{"formula": "zinc metasilicate", "sg": "#8", "xc": "DFT (PBEsol)", "lattice constant a [Å]": 11.96, "lattice constant b [Å]": 2.805, "lattice constant c [Å]": 6.196}
{"formula": "CoWSi4", "sg": "#123", "case": "neutral interstitial W, pure-element reservoirs, 24-atom supercell", "xc": "DFT (PBE)", "remark": "doubtful: it includes the strain energy of another functional's geometry", "formation energy [eV]": 1.2}
{"formula": "InBP2", "sg": "#160", "case": "(11-20) surface, d_slab = 7.3 Å", "xc": "DFT (PBEsol)", "surface energy [J/m²]": 0.2}
{"formula": "FePTe3", "sg": "R-3", "case": "sheet, 1 layer", "xc": "rev-vdW-DF2", "electron affinity [eV]": 4.9}
{"formula": "ordered Hf1.5Zr1.5AlN", "sg": "#38", "case": "neutral Hf-on-Zr antisite (14-fold site), periodic cell with 30 atoms", "xc": "DFT (PBEsol)", "mean outward shift of the defect site's first shell of neighbours [Å]": -0.021, "largest shift of a host atom [Å]": 0.022}
{"formula": "ScAlO3", "sg": "R32", "xc": "MACE-MPA-0 (machine-learned potential)", "shear modulus (Hill average) [GPa]": 97.54, "Young's modulus (Hill average) [GPa]": 249.9, "elastic constant C11 [GPa]": 350.8, "elastic constant C12 [GPa]": 144.8, "elastic constant C13 [GPa]": 108.7, "elastic constant C33 [GPa]": 297.9, "experimental value": "ScAlO3 (perovskite, Pnma): shear modulus 140 GPa (isotropic aggregate)"}
{"formula": "ZrSSe", "sg": "P3m1", "case": "sheet, 2 layers", "xc": "PBE+D3(BJ)", "mean distance to the nearest neighbour [Å]": 2.601, "height between the outermost atoms [Å]": 8.964, "mean spacing of the layers [Å]": 5.910}
{"formula": "ordered Hf0.5Zr0.5S2", "sg": "#10", "xc": "r2SCAN+D3(BJ)", "lattice constant a [Å]": 5.850, "lattice constant b [Å]": 3.646, "lattice constant c [Å]": 6.311}
{"formula": "NaCl-type cesium hydride", "xc": "DFT (PBEsol)", "computed band gap [eV]": 2.1, "experimental value": "band gap 4.4 eV (at zero pressure)"}
{"formula": "NiFe2Ru", "sg": "#123", "xc": "DFT (PBE)", "lowest optical phonon at the zone centre (negative if imaginary) [cm⁻¹]": 142.2}
{"formula": "Li2TaNbO6", "sg": "Amm2", "xc": "DFT (PBEsol)", "lowest optical phonon at the zone centre (negative if imaginary) [cm⁻¹]": 63.96}
{"formula": "GaSe", "sg": "Cm", "xc": "PBE+D3(BJ)", "highest zone-centre vibration of the computed cell [cm⁻¹]": 302.4}
{"formula": "VScB2", "sg": "#11", "case": "(010) surface, d_slab = 9.2 Å", "xc": "DFT (PBEsol)", "density of states within about 0.2 eV of the Fermi level [states/eV per atom]": 0.670}
{"formula": "Sn5Si7", "sg": "#156", "case": "neutral F interstitial, tin-rich, 36 atoms/cell", "xc": "DFT (PBE)", "formation energy [eV]": -2.6}
{"formula": "Ce2O3", "sg": "P-3m1", "case": "(0001) surface, 11.9 Å film", "xc": "DFT (PBEsol)", "surface energy [J/m²]": 0.8}
{"formula": "HfSiC2", "sg": "#8", "case": "Hf-site Sc (site 4 of 5), x_Sc = 10%", "xc": "DFT (PBEsol)", "remark": "doubtful", "net spin moment of the cell [μB]": 0.001, "largest spin moment on one atom [μB]": 0.000}